Calculated properties

vdW-DF-cx predicts that Cu1 Ru3 (space group Pm-3m) has a N(E) within ~0.2 eV of EF of 1.565 states/eV per atom, a mean Fermi speed of 3.023 10⁵ m/s, a degree of spin polarisation around EF of 9.58 % and a maximum spin magnetic moment on a single atom of 0.396 μB.
r²SCAN gives H4 Li2 Pt1 (space group I4/mmm) (remark: doubtful) a hole effective mass (harmonic mean over directions) of 1.352 mₑ.
GGA-PBE predicts that B2 RuAl (space group Pm-3m) (remark: doubtful: it includes the strain energy of another functional's geometry) has an enthalpy of formation of -0.6 eV atom⁻¹. Measurements on RuAl (Pm-3m) find a formation enthalpy of -120 kJ/mol.
PBE+D3(BJ) gives SnZnSe2 (space group R3m) a theoretical largest energy gap near the Fermi level of 0.488 eV and a theoretical E_gap (HOMO-LUMO) of 0.488 eV.
r²SCAN predicts that a neutral zinc monovacancy in ordered Mg0.6Zn0.4O (space group I4/mmm) (50-atom cell, μi = μi(pure element)) has a formation energy of 4.8 eV.
PBE+D3(BJ) gives the (110) surface of cubic CsO4Cl (space group F-43m) (8.6 Å film) (remark: doubtful: the cell's symmetry or starting geometry may have kept it from a lower structure) an E_vac − E_CBM of 1.7 eV.
GGA-PBE predicts that ordered In0.4Ga0.4Al0.2As (space group Cm) has a mean interatomic distance between arsenic and its 4 nearest neighbouring atoms of 2.565 Å.
GGA-PBE predicts that Co1 Fe2 (space group R32) has a N(E) within ~0.4 eV of EF of 1.528 states/eV per atom.
GGA-PBE predicts that a neutral arsenic monovacancy (site 1 of 2) in TiP-type ZrAs (calculated in a cell of 32 atoms) has a N(E) within ~0.4 eV of EF of 0.480 states/eV per atom.
SevenNet-l3i5 (machine-learned potential) predicts that fcc Ca (space group Fm-3m) has a bulk elastic modulus of 15 GPa. Experimentally, Ca (Fm-3m) has a bulk modulus of 17.5 GPa (298 K).
GLLB-SC predicts that a sheet of MgZnCl4 (space group P2/m) (2 layers) has a hole effective mass (harmonic mean over directions) of 1.195 mₑ.
r²SCAN gives neutral interstitial gallium in ordered LiGa0.5Al0.5Ge (space group R3m) (24-atom cell, μi = μi(pure element)) (remark: doubtful: it includes the strain energy of another functional's geometry) a formation energy of 1.8 eV.
GGA-PBE gives a neutral silicon monovacancy in ordered Sn0.5Si0.5C (space group P-4m2) (calculated in a cell of 32 atoms) a total spin moment ms of the cell of 2 μB and a maximum spin magnetic moment on a single atom of 0.218 μB.
GW (G0W0@PBE) gives rocksalt MgTe a theoretical band-gap energy of 1.1 eV. In experiments on MgTe (phase not stated), the band gap is 3.49 eV.
GGA-PBE gives ordered PbS0.8Se0.2 (space group R-3m) (remark: doubtful) a hole effective mass (harmonic mean over directions) of 0.110 mₑ.
rSCAN gives the (11-20) surface of B2AsSb (space group R3m) (7.1 Å film) an E_vac − E_VBM of 5.2 eV.
GGA-PBEsol gives a two-dimensional crystal of Ba1 Bi1 F1 S2 an E_vac − E_VBM of 5.3 eV.
rev-vdW-DF2 gives Hf1 Ta1 Te4 (space group P2/m) an average interlayer spacing of 6.744 Å.
GGA-PBE predicts that ordered Hf0.25Zr0.75(11-20) surface (space group P-6m2) (9.5 Å thin film) has an E_vac − EF of 3.2 eV.
r²SCAN predicts that the (10-11) surface of PdNi4 (space group R-3m) (8.9 Å film) has an E_vac − EF of 4.6 eV.
WC predicts that a (100) slab of Mg1 Pb1 (film thickness ~11 Å, plane indexed on the ordered lattice, Zn replacing the outermost Mg atoms) has a theoretical band-gap energy of 0.0 eV.
GGA-PBE gives a substitutional thallium impurity at the cadmium site in Cd1 Li1 O4 P1 (space group C2) ((110)-oriented, in-plane biaxial strain of +1.6%, 1 of 5 sites doped) a cell length a of 7.097 Å, a b-axis length of 7.728 Å, a lattice parameter c of 5.068 Å, a mean dopant-site bond length (CN = 4) of 2.421 Å and a change in average atomic volume of 1.353 %.
GGA-PBEsol gives Ni3 Sn1(10-10) surface (space group P6_3/mmc) (9.1 Å thin film) a specific surface energy of 1.6 J m-2.
r²SCAN gives Ge1 Hf1 N8 Si2 Sn2 (space group Pm) (remark: doubtful: it includes the strain energy of another functional's geometry) an enthalpy of formation of -0.6 eV atom⁻¹.
GGA-PBE gives C substituting for N (next to 1 Ge and 2 Si) in GeSi5N8 (space group I-4) (1 in 16) a cell length a of 6.584 Å, a lattice parameter c of 6.630 Å, a mean dopant-site bond length (CN = 3) of 1.850 Å and a change in average atomic volume of 1.159 %.
GGA-PBEsol gives Cu3Au-type MnNi3 a cell length a of 3.509 Å, a density ρ of 8.880 g/cm3, an average nearest-neighbor distance ⟨dNN⟩ of 2.481 Å and a shortest interatomic distance of 2.481 Å. In the lab, it shows a = 3.58 Å (cP4).
r²SCAN predicts that C1 Cr1 Mo1 N1(11-20) surface (space group P3m1) (7.0 Å thin film) (remark: doubtful) has a N(E) within ~0.2 eV of EF of 0.522 states/eV per atom.
MACE-MPA-0+D3(BJ) (machine-learned potential) gives B4 MgO an enthalpy of formation of -2.8 eV atom⁻¹. In experiments on MgO (Fm-3m), the formation enthalpy is -612 kJ/mol (298 K).
PET-OMAD-S (machine-learned potential) gives SiGe5P8 (space group Pm) a mean atomic volume of 22 Å³/atom.
RPBE gives a sheet of TiS2 (space group P-3m1) (5 layers) a N(E) within ~0.2 eV of EF of 0.163 states/eV per atom.
PET-OMat-S (machine-learned potential) gives spinel MgSc2Se4 an enthalpy of formation of -1.6 eV atom⁻¹.
TPSS predicts that Li3 Nb1 Te4 (space group P-43m) has an average electron effective mass of 1.45 mₑ.